DFT results

| compound | symmetry | case | method | result | experiment |
|---|---|---|---|---|---|
| Pd4InSn2Sb | Pmm2 | - | DFT-r2SCAN | bulk modulus B 112 GPa | - |
| VKCl6 | F-43m | uniaxial [111] strain of +2%, laterally clamped | DFT-HSE06 | calculated VBM–CBM gap 2.0 eV | - |
| AgCs5O2Te | P4/mmm | - | DFT-PBEsol | atomic volume 38 A^3/atom | - |
| AuKSe2 | P4/mbm | - | LAK | enthalpy of formation -0.7 eV atom⁻¹ | - |
| YGeTaO6 | P4_2nm | - | DFT-PBEsol | harmonic mean of the directional hole effective masses 2.361 m0; VRH shear modulus G 90.85 GPa; Hill-averaged Young's modulus 237.2 GPa; C11 266.2 GPa; C12 173.9 GPa | - |
| CuMg7O8 | P4/mmm | - | HISS | total magnetic moment per atom 0.1 Bohr magnetons per atom | - |
| InRhRuHf | P4_2/mmc | - | MACE-MPA-0 (machine-learned potential) | atomic volume 17 A^3/atom | - |
| ZrCo2Si2 | I4/mmm | -3% strain applied along the [100] axis | DFT-PBEsol | DOS near EF (about ±0.2 eV) 0.479 states/eV per atom; strain-induced change in total energy 9.530 meV per atom; tension-positive uniaxial stress -7.706 GPa | - |
| Sc4Sb2AsP | P-3m1 | - | HISS | atomic volume 22 A^3/atom | - |
| Y2O2Te | I4/mmm | -1% biaxial strain in the (110) plane | DFT-r2SCAN | lowest q = 0 optical phonon frequency ν_opt (minus sign if imaginary) 67.45 cm⁻¹; average high-frequency dielectric constant 6.321; directionally averaged long-wavelength refractive index 2.514 | - |
| Hg5FeZr6 | Immm | - | DFT-PBEsol | calculated VBM–CBM gap 0.0 eV | - |
| rock-salt InP | - | - | WC | DOS near EF (about ±0.2 eV) 0.542 states/eV per atom; Fermi-surface average of vF 7.510 10⁵ m/s; VRH shear modulus G 38.54 GPa; Hill-averaged Young's modulus 100.3 GPa; C11 170.2 GPa; C12 40.79 GPa | InP (F-43m): shear modulus 33 GPa; InP (zincblende, F-43m): Young's modulus 93.8 GPa (isotropic polycrystal average) |